Simulation summary

At the r2SCAN+U level, MgO4V2 [P1] shows an elastic constant (C45) of -1.8 GPa, an elastic constant (C46) of -0.7 GPa and an elastic constant (C56) of 18.4 GPa. At the r2SCAN+rVV10 level, Bi3In2Sn2 [Cmmm] (remark: elastically unstable) shows an elastic constant (C44) of -5.2 GPa, an elastic constant (C55) of -4.9 GPa and an elastic constant (C66) of 29.7 GPa. According to r2SCAN+U, BaNiO2 [Cmcm] has an elastic constant (C11) of 160 GPa, an elastic constant (C12) of 65.7 GPa, an elastic constant (C13) of 23.2 GPa, an elastic constant (C22) of 166 GPa, an elastic constant (C23) of 57.0 GPa and an elastic constant (C33) of 155 GPa. According to r2SCAN, Nb2Ni6Ta5 [R-3m] has an elastic constant (C11) of 379 GPa, an elastic constant (C12) of 155 GPa, an elastic constant (C13) of 145 GPa, an elastic constant (C33) of 389 GPa, an elastic constant (C44) of 86.3 GPa and an elastic constant (C14) of 2.4 GPa.